overall deposition reaction WOF₄(g) + 2 H₂O(g) → W(s) + 3/2 O₂(g) + 4 HF(g)
functional: rev-vdW-DF2
remark: this method missed its lab check, putting depositions too far uphill
reaction energy (electronic): 9.35 eV
thermodynamic driving force as ΔG of reaction at 200 °C, each gas at 1 bar: 7.63 eV
thermodynamic driving force as ΔG of reaction at 300 °C, each gas at 1 bar: 7.30 eV
thermodynamic driving force as ΔG of reaction at 400 °C, each gas at 1 bar: 6.97 eV

the reaction Mo(C6H6)2(g) + Si2H6(g) → MoSi2(s) + C6H6(g) + 3 C2H2(g) + 3 H2(g)
functional: optB88-vdW//rev-vdW-DF2
remark: this method missed its lab check, putting depositions too far uphill
reaction energy (electronic): 3.93 eV
thermodynamic driving force as ΔG of reaction at 200 °C, each gas at 1 bar: 0.20 eV
thermodynamic driving force as ΔG of reaction at 300 °C, each gas at 1 bar: -0.50 eV
thermodynamic driving force as ΔG of reaction at 400 °C, each gas at 1 bar: -1.21 eV

Ti₅Si₃ deposition via 5 Ti(CH₃)Cl₃(g) + 11 Si₂H₆(g) → Ti₅Si₃(s) + 15 SiH₃Cl(g) + 4 SiH₄(g) + 5 CH₄(g)
functional: r2SCAN+rVV10//rev-vdW-DF2
remark: this method missed its lab check, putting depositions too far uphill
reaction energy (electronic): -4.63 eV
thermodynamic driving force as ΔG of reaction at 200 °C, each gas at 1 bar: -7.77 eV
thermodynamic driving force as ΔG of reaction at 300 °C, each gas at 1 bar: -8.47 eV
thermodynamic driving force as ΔG of reaction at 400 °C, each gas at 1 bar: -9.13 eV

reaction 1/3 [CuCl]3(g) + 1/4 Si2H6(g) → Cu(s) + 1/2 SiCl2(g) + 3/4 H2(g)
functional: r2SCAN+rVV10//rev-vdW-DF2
remark: this method missed its lab check, putting depositions too far uphill
reaction energy (electronic): -0.33 eV
thermodynamic driving force as ΔG of reaction at 200 °C, each gas at 1 bar: -0.72 eV
thermodynamic driving force as ΔG of reaction at 300 °C, each gas at 1 bar: -0.79 eV
thermodynamic driving force as ΔG of reaction at 400 °C, each gas at 1 bar: -0.86 eV